Calculations on a Zn atom (with a share of the trapped electrons; neighbours O at 2.02, 2.02 and 2.03 Å; nearest metal In at 2.50 Å; 5.41 Å from the defect) at an O vacancy holding one H (charge -1; as H on metal; the missing O was bonded to 1 In and 3 Zn; nearest metals Zn at 1.7 Å, Zn at 1.9 Å, Zn at 2.6 Å, In at 3.1 Å and Ga at 3.3 Å) in amorphous InGaZnO4 (a-InGaZnO4) with r²SCAN (remark: not checked against measurements; a learned potential made the glass; metals trap two of the electrons, and in HSE06 such forms are almost never as stable as charge +1; without the cell's charged background, about 0.2 eV higher per unit of positive charge; with the core hole its sign may differ) yield a ΔEB(Zn 1s, initial state) with respect to the pristine-film Zn average of 0.83 eV and an initial-state chemical shift of the Zn 1s XPS binding energy from the same atom's defect-free value of 0.33 eV.
Calculations on a Zn atom (bonded to 4 O; 3.97 Å from the defect) at interstitial H (charge -1; as H on metal; nearest metals Zn at 1.7 Å, Zn at 1.7 Å, Zn at 2.8 Å, Ga at 2.8 Å and Zn at 3.1 Å) in amorphous Ga-Zn oxide (Ga:Zn = 1:2) with r²SCAN (remark: not checked against measurements; a learned potential made the glass; usually not the lowest form at this charge; without the cell's charged background, about 0.2 eV higher per unit of positive charge; with the core hole its sign may differ) yield a ΔEB(Zn 1s, initial state) with respect to the pristine-film Zn average of 0.01 eV and an initial-state chemical shift of the Zn 1s XPS binding energy from the same atom's defect-free value of -0.20 eV.
With r²SCAN, we obtain for a Zn atom (bonded to 4 O; 3.40 Å from the defect) at an O vacancy (charge +2; the missing O was bonded to 2 In and 1 Ga; nearest metals In at 2.2 Å, Ga at 2.5 Å, In at 2.5 Å, Zn at 3.4 Å and In at 3.9 Å) in non-crystalline In–Ga–Zn oxide with [In]:[Ga]:[Zn] = 1:1:2 (remark: not checked against measurements; a learned potential made the glass; includes a lasting rearrangement of the glass; without the cell's charged background, about 0.2 eV higher per unit of positive charge; with the core hole its sign may differ) a ΔEB(Zn 1s, initial state) with respect to the pristine-film Zn average of -0.10 eV and an initial-state chemical shift of the Zn 1s XPS binding energy from the same atom's defect-free value of 0.00 eV.
Calculations on a Zn atom (bonded to 5 O; 3.51 Å from the defect) at interstitial H (charge -1; as H on metal; nearest metals In at 1.9 Å, Zn at 1.9 Å, Zn at 3.0 Å, In at 3.1 Å and In at 3.3 Å) in non-crystalline In–Ga–Zn oxide with [In]:[Ga]:[Zn] = 5:1:6 with r²SCAN (remark: not checked against measurements; a learned potential made the glass; usually not the lowest form at this charge; without the cell's charged background, about 0.2 eV higher per unit of positive charge; with the core hole its sign may differ) yield a ΔEB(Zn 1s, initial state) with respect to the pristine-film Zn average of 0.14 eV and an initial-state chemical shift of the Zn 1s XPS binding energy from the same atom's defect-free value of 0.04 eV.
Calculations on a Zn atom (neighbours O at 1.89, 1.93, 1.95 and 2.08 Å; nearest metal Zn at 3.10 Å; 2.47 Å from the defect) at interstitial H (charge +1; as a hydroxyl; nearest metals Zn at 2.5 Å, Zn at 2.6 Å, Ga at 2.7 Å, In at 2.7 Å and In at 2.9 Å) in amorphous In-Ga-Zn oxide (In:Ga:Zn = 2:2:1) with r²SCAN (remark: not checked against measurements; a learned potential made the glass; without the cell's charged background, about 0.2 eV higher per unit of positive charge; with the core hole its sign may differ) yield a ΔEB(Zn 1s, initial state) with respect to the pristine-film Zn average of -0.21 eV and an initial-state chemical shift of the Zn 1s XPS binding energy from the same atom's defect-free value of 0.52 eV.
With r²SCAN, we obtain for a Zn atom (bonded to 4 O; 3.40 Å from the defect) at interstitial H (charge -1; as H on metal; nearest metals In at 1.9 Å, In at 2.0 Å, In at 2.7 Å, Zn at 2.9 Å and In at 3.2 Å) in non-crystalline In–Ga–Zn oxide with [In]:[Ga]:[Zn] = 3:1:1 (remark: not checked against measurements; a learned potential made the glass; usually not the lowest form at this charge; includes a lasting rearrangement of the glass; without the cell's charged background, about 0.2 eV higher per unit of positive charge; with the core hole its sign may differ) a ΔEB(Zn 1s, initial state) with respect to the pristine-film Zn average of -0.46 eV and an initial-state chemical shift of the Zn 1s XPS binding energy from the same atom's defect-free value of -0.02 eV.
Calculations on a Zn atom (bonded to 4 O; 3.91 Å from the defect) at an O vacancy holding one H (charge -1; as H on metal; the missing O was bonded to 3 In and 1 Ga; nearest metals Ga at 1.6 Å, In at 2.2 Å, In at 2.4 Å, In at 2.5 Å and Ga at 3.4 Å) in non-crystalline In–Ga–Zn oxide with [In]:[Ga]:[Zn] = 2:1:2 with r²SCAN (remark: not checked against measurements; a learned potential made the glass; it may ionize in a larger cell; metals trap two of the electrons, and in HSE06 such forms are almost never as stable as charge +1; includes a lasting rearrangement of the glass; without the cell's charged background, about 0.2 eV higher per unit of positive charge; with the core hole its sign may differ) yield a ΔEB(Zn 1s, initial state) with respect to the pristine-film Zn average of -0.33 eV and an initial-state chemical shift of the Zn 1s XPS binding energy from the same atom's defect-free value of -0.35 eV.
With r²SCAN, we obtain for a Zn atom (bonded to 4 O; 3.96 Å from the defect) at interstitial H (charge -1; as H on metal; nearest metals In at 1.8 Å, Ga at 2.2 Å, Zn at 2.3 Å, In at 3.1 Å and In at 3.3 Å) in amorphous In-Ga-Zn oxide (In:Ga:Zn = 3:1:2) (remark: not checked against measurements; a learned potential made the glass; usually not the lowest form at this charge; without the cell's charged background, about 0.2 eV higher per unit of positive charge; with the core hole its sign may differ) a ΔEB(Zn 1s, initial state) with respect to the pristine-film Zn average of -0.06 eV and an initial-state chemical shift of the Zn 1s XPS binding energy from the same atom's defect-free value of -0.14 eV.